{"formula": "ReMn2Sn", "sg": "Fm-3m", "xc": "DFT-LDA", "remark": "doubtful; without LO-TO splitting", "top zone-centre optical mode [cm^-1]": 279}
{"formula": "Mn2CoNiGe2", "sg": "P-6m2", "case": "-1.5% biaxial strain in the (0001) plane, other dimensions held", "xc": "rev-vdW-DF2", "magnetic moment per atom [μB/atom]": 0.90}
{"formula": "NbW3O8", "sg": "Cmmm", "case": "+1.5% uniaxial strain along [001]", "xc": "vdW-DF-cx", "remark": "doubtful: the cells may differ in a second way, such as a distortion that only some of them made, so their differences needn't come from the stated change", "DOS within ~0.4 eV of EF [states/eV per atom]": 0.383}
{"formula": "ThSi", "sg": "P63/mmc", "case": "uniaxial ε_[0001] = +3%, ε⊥ = 0", "xc": "DFT (PBEsol)", "⟨dNN⟩ [Å]": 2.903, "minimum distance from Th to its nearest neighbors [Å]": 2.903, "d_max from Th to its first coordination shell [Å]": 3.062}